Simulation summary

| formula | space group | method | result |
|---|---|---|---|
| C8H7NO6 | P21/m | r2SCAN+rVV10 | C46 1.2 GPa |
| Ca3 Mg4 Zn4 | Immm | r2SCAN | C11 48.3 GPa; C12 40.5 GPa; C13 27.9 GPa; C22 55.6 GPa; C23 19.2 GPa; C33 74.6 GPa |